rev-vdW-DF2 predicts that CHC/Al₃Ti(110) adlayer system with Al termination (slab cell with a surface area of 1.4 nm²) has a work function at an adsorbate density of 0.7 nm⁻² of 4.20 eV and an average net Bader charge on each adsorbate at 0.7 nm^-2 of -2.92 e.